First-principles data

Formula & Theory & Remark & Result \\
\hline
decomposition of adsorbed Al(CH3)Cl to adsorbed AlCl and adsorbed CH3 on Al/Sc-terminated Al3Sc(111) & harmonic transition-state theory on optB88-vdW//rev-vdW-DF2 & the same calculation in rev-vdW-DF2 missed its lab check on barriers & base-10 logarithm of the forward reaction rate constant in s⁻¹ at 200 °C -0.1; base-10 logarithm of the forward reaction rate constant in s⁻¹ at 300 °C 2.0; base-10 logarithm of the forward reaction rate constant in s⁻¹ at 400 °C 3.5; log₁₀(k_−1/s⁻¹), reverse step, per site with θ = 1 for each reacting adsorbate, T = 300 °C 6.1 \\
reaction Mo(N(CH3)2)4(NH)* → Mo(N(CH3)2)4* + NH* on Mo/N-terminated β-Mo2N(001) & harmonic transition-state theory on rev-vdW-DF2 & this method missed its lab check on barriers & base-10 logarithm of the forward reaction rate constant in s⁻¹ at 200 °C 0.8; base-10 logarithm of the forward reaction rate constant in s⁻¹ at 300 °C 2.9; base-10 logarithm of the forward reaction rate constant in s⁻¹ at 400 °C 4.4; log₁₀(k_−1/s⁻¹), reverse step, per site with θ = 1 for each reacting adsorbate, T = 300 °C 4.7 \\
reaction Ir(EtCp)* + O* → Ir* + cyclo[C(CH2CH3)(O)CHCHCHCH]* on Ir(111) & harmonic transition-state theory on r²SCAN+rVV10//rev-vdW-DF2 & the same calculation in rev-vdW-DF2 missed its lab check on barriers; the saddle is only one stage's, and another may be higher; the barrier may be too low, as DFT didn't follow the whole path; DFT didn't follow the whole path & log10 k_fwd (s⁻¹ per site, unit coverages) at 200 °C -14.9; log10 k_fwd (s⁻¹ per site, unit coverages) at 300 °C -10.4; log10 k_fwd (s⁻¹ per site, unit coverages) at 400 °C -7.2; log₁₀(k_−1/s⁻¹), reverse step, per site with θ = 1 for each reacting adsorbate, T = 300 °C 1.9 \\
reaction Mo((CH3)3CN)2(N(CH3)2)* → Mo((CH3)3CN)(N(CH3)2)* + (CH3)3CN* on Si-terminated Mo3Si(110) & harmonic transition-state theory on r²SCAN+rVV10//rev-vdW-DF2 & the same calculation in rev-vdW-DF2 missed its lab check on barriers & base-10 logarithm of the forward reaction rate constant in s⁻¹ at 200 °C 2.6; base-10 logarithm of the forward reaction rate constant in s⁻¹ at 300 °C 4.3; base-10 logarithm of the forward reaction rate constant in s⁻¹ at 400 °C 5.5; log₁₀(k_−1/s⁻¹), reverse step, per site with θ = 1 for each reacting adsorbate, T = 300 °C -0.8 \\
the reaction CH3C(O)2CC(CH2)O* → CH3C(O)O* + CH2C(C)O* on Mo(111) & harmonic transition-state theory on optB88-vdW//rev-vdW-DF2 & the same calculation in rev-vdW-DF2 missed its lab check on barriers & base-10 logarithm of the forward reaction rate constant in s⁻¹ at 200 °C 8.1; base-10 logarithm of the forward reaction rate constant in s⁻¹ at 300 °C 9.1; base-10 logarithm of the forward reaction rate constant in s⁻¹ at 400 °C 9.8; log₁₀(k_−1/s⁻¹), reverse step, per site with θ = 1 for each reacting adsorbate, T = 300 °C 1.4 \\
the reaction NH3* + I* → NH2* + HI* on Ru(0001) & harmonic transition-state theory on r²SCAN+rVV10//rev-vdW-DF2 & the same calculation in rev-vdW-DF2 missed its lab check on barriers; only an estimate, as no saddle converged & log10 k_fwd (s⁻¹ per site, unit coverages) at 200 °C -10.9; log10 k_fwd (s⁻¹ per site, unit coverages) at 300 °C -7.0; log10 k_fwd (s⁻¹ per site, unit coverages) at 400 °C -4.2; log₁₀(k_−1/s⁻¹), reverse step, per site with θ = 1 for each reacting adsorbate, T = 300 °C 12.7 \\
reaction Rh(EtCp)* → Rh* + (EtCp)* on Rh(111) & harmonic transition-state theory on RPBE//rev-vdW-DF2 & DFT didn't follow the whole path & base-10 logarithm of the forward reaction rate constant in s⁻¹ at 200 °C -3.6; base-10 logarithm of the forward reaction rate constant in s⁻¹ at 300 °C -0.8; base-10 logarithm of the forward reaction rate constant in s⁻¹ at 400 °C 1.1; log₁₀(k_−1/s⁻¹), reverse step, per site with θ = 1 for each reacting adsorbate, T = 300 °C 7.2 \\
elementary step Al(C2H5)Cl* + * → AlCl* + C2H5* on Al-terminated Al3Ti(110) & harmonic transition-state theory on r²SCAN+rVV10//rev-vdW-DF2 & the same calculation in rev-vdW-DF2 missed its lab check on barriers & base-10 logarithm of the forward reaction rate constant in s⁻¹ at 200 °C 8.2; base-10 logarithm of the forward reaction rate constant in s⁻¹ at 300 °C 8.9; base-10 logarithm of the forward reaction rate constant in s⁻¹ at 400 °C 9.4; log₁₀(k_−1/s⁻¹), reverse step, per site with θ = 1 for each reacting adsorbate, T = 300 °C 12.8 \\
scission of CH3CCH* into CH3CC* and H* on γ-TiAl(110) terminated by Al & harmonic transition-state theory on RPBE//rev-vdW-DF2 & - & base-10 logarithm of the forward reaction rate constant in s⁻¹ at 200 °C 8.6; base-10 logarithm of the forward reaction rate constant in s⁻¹ at 300 °C 9.4; base-10 logarithm of the forward reaction rate constant in s⁻¹ at 400 °C 10.0; log₁₀(k_−1/s⁻¹), reverse step, per site with θ = 1 for each reacting adsorbate, T = 300 °C 6.5; log10 γ at 300 °C, γ = reaction probability per gas-surface collision 0.0 \\
the reaction SiBr3* → SiBr2* + Br* on Si-terminated TaSi2(10-12) & harmonic transition-state theory on optB88-vdW//rev-vdW-DF2 & the same calculation in rev-vdW-DF2 missed its lab check on barriers & base-10 logarithm of the forward reaction rate constant in s⁻¹ at 200 °C 11.0; base-10 logarithm of the forward reaction rate constant in s⁻¹ at 300 °C 11.3; base-10 logarithm of the forward reaction rate constant in s⁻¹ at 400 °C 11.5; log₁₀(k_−1/s⁻¹), reverse step, per site with θ = 1 for each reacting adsorbate, T = 300 °C 8.6 \\
SiClF2(ads) → SiF2(ads) + Cl(ads) on Si-terminated tetragonal MoSi2(112) & harmonic transition-state theory on RPBE//rev-vdW-DF2 & the saddle has no imaginary mode on a rigid slab & base-10 logarithm of the forward reaction rate constant in s⁻¹ at 200 °C 7.1; base-10 logarithm of the forward reaction rate constant in s⁻¹ at 300 °C 8.0; base-10 logarithm of the forward reaction rate constant in s⁻¹ at 400 °C 8.6; log₁₀(k_−1/s⁻¹), reverse step, per site with θ = 1 for each reacting adsorbate, T = 300 °C 8.1 \\
the reaction CHNH2* → NH2* + CH* on Al/Ni-terminated NiAl(110) & harmonic transition-state theory on rev-vdW-DF2 & this method missed its lab check on barriers & base-10 logarithm of the forward reaction rate constant in s⁻¹ at 200 °C 5.0; base-10 logarithm of the forward reaction rate constant in s⁻¹ at 300 °C 6.6; base-10 logarithm of the forward reaction rate constant in s⁻¹ at 400 °C 7.7; log₁₀(k_−1/s⁻¹), reverse step, per site with θ = 1 for each reacting adsorbate, T = 300 °C 1.6 \\
the reaction Al(CH3CH(CH2)CH3)2(Cp)* → Al(CH3CH(CH2)CH3)2* + (Cp)* on Al-terminated Al3Ta(110) & harmonic transition-state theory on RPBE//rev-vdW-DF2 & the barrier may be too low, as DFT didn't follow the whole path; the reactant is unbound in this method, so this means little & base-10 logarithm of the forward reaction rate constant in s⁻¹ at 200 °C 12.4; base-10 logarithm of the forward reaction rate constant in s⁻¹ at 300 °C 12.4; base-10 logarithm of the forward reaction rate constant in s⁻¹ at 400 °C 12.5 \\
bond scission of adsorbed CH2N that gives HCN* and H* on cobalt (0001) & harmonic transition-state theory on r²SCAN+rVV10//rev-vdW-DF2 & the same calculation in rev-vdW-DF2 missed its lab check on barriers & base-10 logarithm of the forward reaction rate constant in s⁻¹ at 200 °C 5.3; base-10 logarithm of the forward reaction rate constant in s⁻¹ at 300 °C 6.7; base-10 logarithm of the forward reaction rate constant in s⁻¹ at 400 °C 7.7; log₁₀(k_−1/s⁻¹), reverse step, per site with θ = 1 for each reacting adsorbate, T = 300 °C 2.3 \\
COOH* dissociation into CO* and OH* on Ni(111) & harmonic transition-state theory on RPBE//rev-vdW-DF2 & - & base-10 logarithm of the forward reaction rate constant in s⁻¹ at 200 °C 9.5; base-10 logarithm of the forward reaction rate constant in s⁻¹ at 300 °C 10.3; base-10 logarithm of the forward reaction rate constant in s⁻¹ at 400 °C 10.8; log₁₀(k_−1/s⁻¹), reverse step, per site with θ = 1 for each reacting adsorbate, T = 300 °C 2.0 \\
reaction Co(cyclo[CCHCHCHCH])(Cp)* → Co(Cp)* + cyclo[CCHCHCHCH]* on Co/Si-terminated CoSi(100) & harmonic transition-state theory on optB88-vdW//rev-vdW-DF2 & the same calculation in rev-vdW-DF2 missed its lab check on barriers & base-10 logarithm of the forward reaction rate constant in s⁻¹ at 200 °C 5.5; base-10 logarithm of the forward reaction rate constant in s⁻¹ at 300 °C 6.9; base-10 logarithm of the forward reaction rate constant in s⁻¹ at 400 °C 7.9; log₁₀(k_−1/s⁻¹), reverse step, per site with θ = 1 for each reacting adsorbate, T = 300 °C 2.8 \\